- yttrium manganese arsenide YMnAs₂ (No. 129), (100) slab, d_slab = 7.7 Å: DFT-PBEsol (remark: doubtful: it includes the strain energy of another functional's geometry) surface energy γ 1.38 J/m²
- ordered Ga₀.₈Al₀.₂As (No. 8), (010) slab, d_slab = 6.1 Å: MACE-MPA-0 (machine-learned potential) surface energy γ 0.60 J/m²
- Cd5S4Te (R3m), (11-20) surface, 8.4 Å film: MACE-MPA-0 (machine-learned potential) surface energy γ 0.22 J/m²
- NaTl-type AlLi, (110) slab, d_slab = 4.5 Å: r2SCAN+D3(BJ) (remark: doubtful: it includes the strain energy of another functional's geometry) surface energy γ 0.89 J/m²